Computed values

Ba4Pd3 in I-43d was studied in a learned potential, quasi-harmonic to first order, on a structure that the potential relaxed and DFT didn't, where its direction-averaged linear CTE at room temperature (MLIP) equals 19.3 ×10⁻⁶ K⁻¹, its Grüneisen parameter γ at room temperature (MLIP) equals 1.37, its αV KT (300 K, ML potential) equals 1.73 MPa/K, its linear thermal expansion coefficient along the a axis at room temperature from a machine-learning potential equals 19.3 ×10⁻⁶ K⁻¹, its MLIP-predicted axial thermal expansion coefficient αb at room temperature equals 19.3 ×10⁻⁶ K⁻¹ and its axial thermal expansivity (1/c)(dc/dT) at room temperature from an ML potential equals 19.3 ×10⁻⁶ K⁻¹.
YAlGe in P63/mmc was studied in r²SCAN, where its net magnetization equals 0.00 μB per atom.
lithium cyanate (LiOCN) in R3m was studied in r²SCAN, where its V/N equals 10.8 Å³ per atom.
NaSrPt2H6 in P4/mmm was studied in linear response in PBEsol, where its electron-phonon coupling constant λ equals 0.39.
AcGaO3 in Cm was studied in r2SCAN, of the electrons alone, at long wavelengths, where its birefringence magnitude equals 0.095 and its optical index n equals 1.982.
Within r²SCAN, gallium oxychloride (GaOCl) in Pca21 is found to have an electron effective mass m* of 0.47 m_0.
RbSrBi in P4/nmm (temperature: 300) was studied in r2SCAN+rVV10, where its lattice thermal conductivity along the most conductive direction at room temperature (BTE, r2SCAN) equals 0.75 W/(m K), its 300 K lattice thermal conductivity (LTC) in the lowest-κ direction from r2SCAN Boltzmann transport calculations equals 0.44 W/(m K), its ratio of maximum to minimum directional lattice thermal conductivity at room temperature from the Boltzmann transport equation with the r2SCAN functional equals 1.70, its isotopically pure average lattice thermal conductivity at room temperature (r2SCAN, BTE) equals 0.65 W/(m K), its mean fractional phonon linewidth at room temperature from r²SCAN Boltzmann transport calculations equals 6.6 % and its wave-like tunneling fraction of the lattice thermal conductivity at room temperature from the Boltzmann transport equation with r2SCAN equals 9 %.
Within G₀W₀@r2SCAN (with r2SCAN's spin-orbit coupling added), Ba2AsI in R-3m is found to have a calculated smallest direct gap from G0W0 with spin-orbit coupling of 2.25 eV and a calculated energy difference between the lowest direct and fundamental quasiparticle gaps (G₀W₀ including spin–orbit coupling) of 0.00 eV.
Within r2SCAN+rVV10, LiTl3Bi in I4mm is found to have a theoretical density of 10.36 g/cm^3, an E_compound − E_competing phases of 122 meV per atom, an energy of cohesion of 2.31 eV/atom and a D(EF) of 0.32 per eV per atom.
KNa2Nb2O2(PO4)3 in C2/c was studied in r²SCAN, where its net magnetization equals 0.00 μB per atom.
Within r²SCAN, BaSbS2I in Cmcm is found to have a theoretical density of 4.59 g/cm^3, an E_compound − E_competing phases of 30 meV per atom and an energy of cohesion of 3.64 eV/atom.
Within HSE06+D3, KZnSb in Pnma is found to have a formation energy from the elements of -0.46 eV/atom.
Sb5O7I in P-62c was studied in r2SCAN+rVV10, where its formation energy from the elements equals -1.34 eV/atom.
Ca2Au2Bi in Cmmm was studied in r²SCAN, where its V/N equals 25.3 Å³ per atom.
Within r²SCAN, LiBe3AlS5 in P1 is found to have a high-frequency dielectric constant of 4.64, a wavenumber of the lowest optical phonon at the Γ point of 180 cm-1, a highest phonon frequency at Γ with the non-analytical term correction of 633 cm-1 and a mean polar phonon frequency of 458 cm-1.
K2MgMo2O8·2H2O in P-1 was studied in HSE, where its calculated band gap equals 5.93 eV.
β-BaZn2As2 was studied in r2SCAN, for the best-conducting or the mean polarisation, where its ħω at interband Im ε = 1 (best-conducting or mean polarization) equals 0.62 eV.
PtSi3P2 in P1 was studied in HSE, where its calculated band gap equals 1.02 eV.
Within r2SCAN, from the Fermi surface, YPd2Si in Pnma is found to have a ⟨ħω_p⟩ of 2.43 eV.
ordered Ba0.5Sr0.5Hf0.5Zr0.5O3 in P4mm was studied in the Bethe-Salpeter equation (on r2SCAN's bands), where its lowest singlet exciton binding energy from the Bethe–Salpeter equation equals 0.402 eV, its energy of the first bright exciton relative to the lowest singlet exciton equals 0.000 meV, its total oscillator strength of the lowest bright exciton equals 0.43 per nm³, its oscillator strength of the first bright exciton along its strongest polarization direction equals 0.6 per nm³ and its energy of the lowest singlet exciton relative to the lowest triplet equals 41.2 meV.
Within r2SCAN+rVV10, PbInSbSe3 in P3m1 is found to have a formation energy from the elements of -0.42 eV/atom.
VWP in Pnma was studied in r2SCAN, from the Fermi surface, where its ⟨ħω_p⟩ equals 3.38 eV.
6R-PbI2 in R-3m was studied in HSE, where its calculated band gap equals 2.94 eV. Experimentally, PbI2 (hexagonal, P-3m1) has a band gap of 2.32 eV (298 K).
Within HSE, beryllium diphosphide (BeP2) in I41/amd is found to have a formation energy from the elements of -0.35 eV/atom.